{"formula": "Pd3PtSe", "sg": "Cmcm", "xc": "r2SCAN meta-GGA", "formation energy [eV/atom]": -0.13}
{"formula": "ThNF", "sg": "F-43m", "xc": "r2SCAN meta-GGA", "formation energy [eV/atom]": -3.04}
{"formula": "TaBiSrO6", "sg": "P312", "xc": "DFT (PBE)", "formation energy [eV/atom]": -2.14}
{"formula": "PdGe2Te4", "sg": "R-3m", "xc": "r2SCAN meta-GGA", "formation energy [eV/atom]": -0.17}
{"formula": "ordered Ir2In1.5Ga0.5B", "sg": "Cm", "xc": "r2SCAN meta-GGA", "formation energy [eV/atom]": -0.28}
{"formula": "NiFeP", "sg": "P-62m", "xc": "r2SCAN meta-GGA", "formation energy [eV/atom]": -0.38}
{"formula": "In2Ti3N2", "sg": "P-3m1", "xc": "r2SCAN meta-GGA", "formation energy [eV/atom]": -1.11}
{"formula": "LuCu2InO4", "sg": "Pnnm", "xc": "r2SCAN meta-GGA", "formation energy [eV/atom]": -1.93}
{"formula": "Pd8Sn2As", "sg": "P4/mmm", "xc": "r2SCAN meta-GGA", "formation energy [eV/atom]": -0.49}
{"formula": "Rh2GeSb", "sg": "P21/c", "xc": "r2SCAN meta-GGA", "formation energy [eV/atom]": -0.57}
{"formula": "Be4GaAsTe4", "sg": "R3m", "xc": "r2SCAN+rVV10", "formation energy [eV/atom]": -0.45}
{"formula": "Ni2ErSi2", "sg": "I4/mmm", "xc": "r2SCAN meta-GGA", "formation energy [eV/atom]": -0.88}
{"formula": "PtRhGe2", "sg": "P21/c", "xc": "r2SCAN meta-GGA", "formation energy [eV/atom]": -0.54}
{"formula": "NiYP", "sg": "P63/mmc", "xc": "r2SCAN meta-GGA", "formation energy [eV/atom]": -1.33}
{"formula": "ordered Hg0.5Cd0.25Zn0.25S", "sg": "P-4m2", "xc": "r2SCAN+rVV10", "formation energy [eV/atom]": -0.52}
{"formula": "GaRh2La2", "sg": "P4/mbm", "xc": "r2SCAN meta-GGA", "formation energy [eV/atom]": -0.75}
{"formula": "Hg2MgBaS4", "sg": "I222", "xc": "r2SCAN+rVV10", "formation energy [eV/atom]": -1.15}
{"formula": "SnPb2O6", "sg": "P-31m", "xc": "r2SCAN+rVV10", "formation energy [eV/atom]": -1.14}
{"formula": "LaPdAs", "sg": "P63/mmc", "xc": "r2SCAN meta-GGA", "formation energy [eV/atom]": -1.40}
{"formula": "Pd6YCa", "sg": "P4/mmm", "xc": "r2SCAN meta-GGA", "formation energy [eV/atom]": -0.70}
{"formula": "CuY2KTe4", "sg": "P2/m", "xc": "r2SCAN meta-GGA", "formation energy [eV/atom]": -1.37}
{"formula": "CdI2-type GeI2", "xc": "optB86b-vdW", "formation energy [eV/atom]": -0.34, "observed": "formation enthalpy = -92 kJ/mol (298 K)"}
{"formula": "NaRbGe2O3", "sg": "R32", "xc": "r2SCAN meta-GGA", "formation energy [eV/atom]": -1.56}
{"formula": "PtRhLa2", "sg": "Pm-3m", "xc": "r2SCAN meta-GGA", "formation energy [eV/atom]": -0.92}
{"formula": "Th3PbSi4O16", "sg": "Cm", "xc": "r2SCAN+rVV10", "formation energy [eV/atom]": -3.21}
{"formula": "AlCoO3", "sg": "R3c", "xc": "r2SCAN meta-GGA", "formation energy [eV/atom]": -2.31}
{"formula": "Ga2MgTe4", "sg": "R-3m", "xc": "vdW-DF3-opt2", "formation energy [eV/atom]": -0.42}
{"formula": "Ca2H3Br", "sg": "P-3m1", "xc": "r2SCAN meta-GGA", "formation energy [eV/atom]": -1.09}
{"formula": "ScGeO2N", "sg": "C2/m", "xc": "HSE06 hybrid DFT", "formation energy [eV/atom]": -2.04}
{"formula": "Al5Ti9N5", "sg": "P3m1", "xc": "r2SCAN+rVV10", "formation energy [eV/atom]": -1.31}
{"formula": "ScK3Br6", "sg": "R3", "xc": "r2SCAN+rVV10", "formation energy [eV/atom]": -1.97}
{"formula": "Er4Cu(PO3)(C2O4)2(HPO3)3·8H2O", "sg": "P1", "xc": "r2SCAN meta-GGA", "formation energy [eV/atom]": -1.78}